| Compound | Symmetry | System | Functional | Remark | Result |
|---|---|---|---|---|---|
| MgI<sub>2</sub> | R-3m | -2.4% (0001) biaxial strain, out-of-plane dimension fixed | vdW-DF | - | total energy per atom referenced to zero strain 8.553 meV per atom; average of the two in-plane principal stresses (tension taken as positive) -1.638 GPa |
| InGaSe<sub>2</sub> | R3m | +2% (0001) biaxial strain, out-of-plane dimension fixed | PBE+D3(BJ) | - | total energy per atom referenced to zero strain 5.709 meV per atom; average of the two in-plane principal stresses (tension taken as positive) 1.792 GPa |
| SnSi<sub>2</sub>O<sub>6</sub> | C2 | (001)-plane biaxial strain: -0.8% | PBEsol | - | total energy per atom referenced to zero strain 0.721 meV per atom; average of the two in-plane principal stresses (tension taken as positive) -0.470 GPa |
| CdI2-type SnSe<sub>2</sub> | - | under uniaxial strain of +1% in the [11-20] direction | PBE+D3 | - | total energy per atom referenced to zero strain 0.714 meV per atom; uniaxial stress (tension positive) 0.845 GPa |
| rock salt LiCl | - | (110)-plane biaxial strain: +1.6% | PET-OMAD-S (machine-learned potential) | - | total energy per atom referenced to zero strain 1.826 meV per atom; average of the two in-plane principal stresses (tension taken as positive) 1.099 GPa |
| CoPdSi2 | P21 | +1.5% uniaxial strain along [010] | PET-OMat-S (machine-learned potential) | - | total energy per atom referenced to zero strain 1.099 meV per atom; uniaxial stress (tension positive) 1.713 GPa |
| SnBi4Te7 | P-3m1 | +0.75% biaxial strain in the (0001) plane | LDA | - | total energy per atom referenced to zero strain 0.843 meV per atom; average of the two in-plane principal stresses (tension taken as positive) 0.532 GPa |
| rock salt CaSe | - | +2.4% strain along [111], no Poisson relaxation | PBEsol | - | total energy per atom referenced to zero strain 3.746 meV per atom; uniaxial stress (tension positive) 2.064 GPa |
| half-Heusler ErNiSb | F-43m | -1.5% biaxial strain in the (001) plane | MACE-MPA-0 (machine-learned potential) | - | total energy per atom referenced to zero strain 6.579 meV per atom; average of the two in-plane principal stresses (tension taken as positive) -3.416 GPa |
| AgInCuSn | Pmn2<sub>1</sub> | shear strain of +1.2% between the [100] and [010] directions | CHGNet 0.3.0 (machine-learned potential) | doubtful: it relaxed to a cell whose proportions differ from the given one's by over 8% | total energy per atom referenced to zero strain 0.030 meV per atom; stress in shear 0.054 GPa |
| InGaN2 | P3m1 | -3% uniaxial strain along [11-20], other dimensions held | PBE+D3 | - | total energy per atom referenced to zero strain 9.232 meV per atom; uniaxial stress (tension positive) -7.111 GPa |
| ZnO | F-43m | +3.6% shear strain between [001] and [110] | Tersoff (force field) | - | total energy per atom referenced to zero strain 2.702 meV per atom; stress in shear 2.035 GPa |
| RbPb<sub>2</sub>I<sub>5</sub> | I4/mcm | +2.25% (110) biaxial strain, out-of-plane dimension fixed | PET-MAD-S 1.6 (machine-learned potential) | - | total energy per atom referenced to zero strain 3.732 meV per atom; average of the two in-plane principal stresses (tension taken as positive) 0.605 GPa |
| TiNbGa<sub>2</sub> | Pmmm | (001)-plane biaxial strain: -0.75% | SevenNet-l3i5 (machine-learned potential) | - | total energy per atom referenced to zero strain 0.845 meV per atom; average of the two in-plane principal stresses (tension taken as positive) -1.120 GPa |
| Ru4IrNi3 | Fmm2 | -3% biaxial strain in the (010) plane | PET-OMat-S (machine-learned potential) | - | total energy per atom referenced to zero strain 38.59 meV per atom; average of the two in-plane principal stresses (tension taken as positive) -17.24 GPa |
| Pb2CGe | Cm | -1% biaxial strain in the (100) plane | PET-MAD-S 1.6 (machine-learned potential) | - | total energy per atom referenced to zero strain 1.240 meV per atom; average of the two in-plane principal stresses (tension taken as positive) -0.818 GPa |